Crystal  Symmetry  Functional  Result
Dy2VO5  P21/c  r²SCAN+U  elastic constant C46 3.1 GPa
La₄InTe₂Se  P2/m  r²SCAN+rVV10  elastic constant C44 47.4 GPa; elastic constant C55 47.7 GPa; elastic constant C66 32.4 GPa; elastic constant C15 -21.4 GPa; elastic constant C25 23.9 GPa; elastic constant C35 0.9 GPa
La₃CS₂  C2/c  r2SCAN meta-GGA  elastic constant C11 159 GPa; elastic constant C12 38.8 GPa; elastic constant C13 63.4 GPa; elastic constant C22 151 GPa; elastic constant C23 35.7 GPa; elastic constant C33 161 GPa
Ir₄Ag₂B₃  Amm2  r2SCAN meta-GGA  elastic constant C11 492 GPa; elastic constant C12 133 GPa; elastic constant C13 136 GPa; elastic constant C22 451 GPa; elastic constant C23 141 GPa; elastic constant C33 282 GPa
CuInZrS3  P21/m  r2SCAN meta-GGA  elastic constant C11 49.7 GPa; elastic constant C12 22.8 GPa; elastic constant C13 31.5 GPa; elastic constant C22 108 GPa; elastic constant C23 22.6 GPa; elastic constant C33 75.2 GPa
SrLa₂Mn₂O₇  I4mm  r²SCAN+U  elastic constant C11 268 GPa; elastic constant C12 89.6 GPa; elastic constant C13 105 GPa; elastic constant C33 257 GPa; elastic constant C44 79.9 GPa; elastic constant C66 81.2 GPa
Cu2NiSnS4  C2  r2SCAN meta-GGA  elastic constant C11 114 GPa; elastic constant C12 58.9 GPa; elastic constant C13 47.3 GPa; elastic constant C22 95.4 GPa; elastic constant C23 69.6 GPa; elastic constant C33 124 GPa
Co₃CdN  Pm3̄m  r2SCAN meta-GGA  elastic constant C11 348 GPa; elastic constant C12 126 GPa; elastic constant C44 87.6 GPa
C₂H₁₆N₂Na₄O₁₆P₄Zn  P1̄  r²SCAN+rVV10  elastic constant C24 -2.6 GPa; elastic constant C25 -2.9 GPa; elastic constant C26 -2.9 GPa; elastic constant C34 0.3 GPa; elastic constant C35 -8.3 GPa; elastic constant C36 -1.6 GPa
NiPtO2  R-3m  r²SCAN+U  elastic constant C11 259 GPa; elastic constant C12 126 GPa; elastic constant C13 136 GPa; elastic constant C33 622 GPa; elastic constant C44 73.1 GPa; elastic constant C14 -5.3 GPa
FeAgGa  P4/nmm  r2SCAN meta-GGA  elastic constant C11 166 GPa; elastic constant C12 98.9 GPa; elastic constant C13 99.1 GPa; elastic constant C33 142 GPa; elastic constant C44 56.0 GPa; elastic constant C66 79.4 GPa
Fe₃BO₆  Pnma  r²SCAN+U  elastic constant C11 316 GPa; elastic constant C12 138 GPa; elastic constant C13 127 GPa; elastic constant C22 327 GPa; elastic constant C23 133 GPa; elastic constant C33 337 GPa
Rb₄MgBr₆  R3̄c  r²SCAN+rVV10  elastic constant C11 28.1 GPa; elastic constant C12 11.3 GPa; elastic constant C13 9.7 GPa; elastic constant C33 36.7 GPa; elastic constant C44 10.9 GPa; elastic constant C14 -0.7 GPa
Ca2ZnMoO6  P21/c  r2SCAN meta-GGA  elastic constant C11 240 GPa; elastic constant C12 105 GPa; elastic constant C13 113 GPa; elastic constant C22 242 GPa; elastic constant C23 123 GPa; elastic constant C33 232 GPa
ZnTiSiO5  Cc  r2SCAN meta-GGA  elastic constant C46 -1.7 GPa
Mg2TiSn  P4/mmm  r2SCAN meta-GGA  elastic constant C11 120 GPa; elastic constant C12 52.7 GPa; elastic constant C13 33.4 GPa; elastic constant C33 127 GPa; elastic constant C44 58.0 GPa; elastic constant C66 69.5 GPa
Sc₆PdPt₅  Cmmm  r2SCAN meta-GGA  elastic constant C44 51.9 GPa; elastic constant C55 53.2 GPa; elastic constant C66 33.3 GPa
NaBaSbS3  P21/c  r²SCAN+rVV10  elastic constant C44 21.8 GPa; elastic constant C55 17.8 GPa; elastic constant C66 15.6 GPa; elastic constant C15 7.2 GPa; elastic constant C25 0.9 GPa; elastic constant C35 0.1 GPa
Ti₂S₃ (titanium(III) sulfide)  Cc  r2SCAN meta-GGA  elastic constant C44 63.9 GPa; elastic constant C55 62.4 GPa; elastic constant C66 63.5 GPa; elastic constant C15 -0.3 GPa; elastic constant C25 -1.0 GPa; elastic constant C35 -0.8 GPa
YPt6Sn  P4/mmm  r2SCAN meta-GGA  elastic constant C11 262 GPa; elastic constant C12 171 GPa; elastic constant C13 172 GPa; elastic constant C33 267 GPa; elastic constant C44 86.8 GPa; elastic constant C66 83.6 GPa
MgSb  Pbca  r²SCAN+rVV10  elastic constant C44 9.3 GPa; elastic constant C55 33.5 GPa; elastic constant C66 22.8 GPa
Ti₃Ta₂C₄  C2/m  r2SCAN meta-GGA  elastic constant C46 5.3 GPa
HfZrSeS₅  Pm  r²SCAN+rVV10  elastic constant C44 18.3 GPa; elastic constant C55 7.5 GPa; elastic constant C66 32.9 GPa; elastic constant C15 0.0 GPa; elastic constant C25 1.1 GPa; elastic constant C35 2.0 GPa
TiGeO4  Cmmm  r2SCAN meta-GGA  elastic constant C11 486 GPa; elastic constant C12 1.9 GPa; elastic constant C13 199 GPa; elastic constant C22 523 GPa; elastic constant C23 128 GPa; elastic constant C33 546 GPa